Simulation summary

| compound | symmetry | system | theory | remark | result |
|---|---|---|---|---|---|
| Ga6N2P3As | P3m1 | +3% shear strain between [1-100] and [0001] | optPBE-vdW | - | energy relative to the unstrained cell 2.223 meV/atom; shear stress 1.281 GPa |
| strontium zirconium selenide (SrZrSe₃) | Pnma | uniaxial strain ε = +1% along [001] | MACE-MPA-0 (machine-learned potential) | - | energy relative to the unstrained cell 0.516 meV/atom; uniaxial stress, positive in tension 0.622 GPa |
| antiperovskite La3InN | Pm-3m | +4.5% biaxial strain in the (001) plane, other dimensions held | PET-OMat-S (machine-learned potential) | - | energy relative to the unstrained cell 47.68 meV/atom; mean in-plane stress, positive in tension 5.628 GPa |
| MgZnSSe | R3m | -2% biaxial strain in the (10-10) plane | PBEsol | - | energy relative to the unstrained cell 5.604 meV/atom; mean in-plane stress, positive in tension -1.947 GPa |
| Cs2K2Zn4Sb3P | Cm | +2.4% uniaxial strain along [001] | PBEsol | - | energy relative to the unstrained cell 3.769 meV/atom; uniaxial stress, positive in tension 1.626 GPa |
| A-lanthanum oxide | - | sheared by +1.5% between the [11̄00] and [0001] axes | r2SCAN+SOC | - | energy relative to the unstrained cell 0.741 meV/atom; shear stress 0.965 GPa |
| In₃GaAl₄SbAs₇ | Pm | biaxially strained by +3.6% in the (100) plane, cell otherwise fixed | PBEsol | - | energy relative to the unstrained cell 26.81 meV/atom; mean in-plane stress, positive in tension 4.370 GPa |
| RuPd3Ge4 | Pm | +3% biaxial strain in the (001) plane | PET-MAD-S 1.6 (machine-learned potential) | - | energy relative to the unstrained cell 14.57 meV/atom; mean in-plane stress, positive in tension 4.674 GPa |
| Sc₂InN | R3̄m | uniaxial strain ε = -1% along [0001] | SevenNet-0 (machine-learned potential) | - | energy relative to the unstrained cell 0.721 meV/atom; uniaxial stress, positive in tension -1.315 GPa |
| Pb₄S₃Te | C2/m | uniaxial strain ∥ [100]: +1.5%, transverse dimensions constant | PBEsol | - | energy relative to the unstrained cell 1.491 meV/atom; uniaxial stress, positive in tension 1.210 GPa |
| V₂CAs₂ | R3̄m | -1.5% (0001) biaxial strain | r2SCAN+D3(BJ) | - | energy relative to the unstrained cell 6.333 meV/atom; mean in-plane stress, positive in tension -4.644 GPa |
| CdSn5Te6 | C2/m | +3% biaxial strain in the (001) plane | MACE-MPA-0 (machine-learned potential) | - | energy relative to the unstrained cell 9.253 meV/atom; mean in-plane stress, positive in tension 1.523 GPa |
| Rh₈Ge | I4/mmm | -1.5% (110) biaxial strain | r²SCAN | doubtful | energy relative to the unstrained cell 4.890 meV/atom |
| Al₂InGa₅As₇Sb | Pm | uniaxial strain ε = -0.5% along [001] | PBEsol | - | energy relative to the unstrained cell 0.226 meV/atom; uniaxial stress, positive in tension -0.555 GPa |
| FeCu₁₂In₃ | P4/mmm | uniaxial strain ε = +3% along [100] | r²SCAN | doubtful | energy relative to the unstrained cell 1.373 meV/atom |
| Fe2Co5Ni | I4/mmm | -2% uniaxial strain along [001] | LDA | - | energy relative to the unstrained cell 1.974 meV/atom; uniaxial stress, positive in tension -3.147 GPa |
| GeSiCSn | I2₁2₁2₁ | uniaxial strain ε = +2% along [010] | PET-MAD-S 1.6 (machine-learned potential) | - | energy relative to the unstrained cell 3.378 meV/atom; uniaxial stress, positive in tension 2.966 GPa |
| Na₄Si₃Ge | Pmm2 | +1% (010) biaxial strain | PET-OMAD-S (machine-learned potential) | - | energy relative to the unstrained cell 1.142 meV/atom; mean in-plane stress, positive in tension 0.755 GPa |
| In3Ga5Sb5As3 | Pmm2 | +1.5% biaxial strain in the (100) plane | PBEsol | - | energy relative to the unstrained cell 3.902 meV/atom; mean in-plane stress, positive in tension 1.437 GPa |
| NaScAs₂O₇ | C2 | biaxially strained by +2% in the (001) plane, cell otherwise fixed | r²SCAN | - | energy relative to the unstrained cell 6.003 meV/atom; mean in-plane stress, positive in tension 3.907 GPa |
| CrV₂MoO₆ | R3 | biaxially strained by -2.4% in the (0001) plane, cell otherwise fixed | PBEsol | doubtful | energy relative to the unstrained cell 17.55 meV/atom |
| MgCu₂O₃ | Pmmn | uniaxial strain ε = +1% along [100] | optPBE-vdW | - | energy relative to the unstrained cell 0.658 meV/atom; uniaxial stress, positive in tension 2.279 GPa |
| Pb₂SeS | P4/mmm | biaxially strained by +1.5% in the (001) plane, cell otherwise fixed | LDA | - | energy relative to the unstrained cell 5.856 meV/atom; mean in-plane stress, positive in tension 2.315 GPa |
| Hg₃Zn₃S₄Se₂ | P3m1 | uniaxial strain ε = +0.75% along [112̄0] | PET-OMat-S+D3(BJ) (machine-learned potential) | - | energy relative to the unstrained cell 0.213 meV/atom; uniaxial stress, positive in tension 0.386 GPa |
| CrCo₃S₄ | P4̄3m | +1% (001) biaxial strain | PET-OMat-S (machine-learned potential) | - | energy relative to the unstrained cell 1.361 meV/atom; mean in-plane stress, positive in tension 1.232 GPa |
| Zr₂Ta₃NbN₂ | P4mm | +0.8% (001) biaxial strain | PET-OMat-S (machine-learned potential) | - | energy relative to the unstrained cell 1.642 meV/atom; mean in-plane stress, positive in tension 2.092 GPa |
| β1-Cu₃Al | - | +1.5% (110) biaxial strain | EAM (force field) | - | energy relative to the unstrained cell 4.615 meV/atom; mean in-plane stress, positive in tension 3.797 GPa |
| Pb₂Se₃ | R3̄c | +1% (0001) biaxial strain | GFN1-xTB (tight binding) | - | energy relative to the unstrained cell 1.378 meV/atom; mean in-plane stress, positive in tension 0.677 GPa |
| pyrochlore scandium disilicate | - | sheared by +2.25% between the [001] and [110] axes | r²SCAN | - | energy relative to the unstrained cell 2.142 meV/atom; shear stress 3.275 GPa |
| InAl₃Sb₃As | P3m1 | biaxially strained by +2% in the (112̄0) plane, cell otherwise fixed | PET-MAD-S 1.6 (machine-learned potential) | - | energy relative to the unstrained cell 8.829 meV/atom; mean in-plane stress, positive in tension 2.351 GPa |
| K₆ZnCdH₁₀ | I4̄2m | +1% (001) biaxial strain | PET-OMat-S (machine-learned potential) | - | energy relative to the unstrained cell 0.303 meV/atom; mean in-plane stress, positive in tension 0.252 GPa |
| HfZr₃Se₁₂ | Cm | uniaxial strain ε = -1.5% along [010] | SevenNet-0+D3(BJ) (machine-learned potential) | - | energy relative to the unstrained cell 0.952 meV/atom; uniaxial stress, positive in tension -0.908 GPa |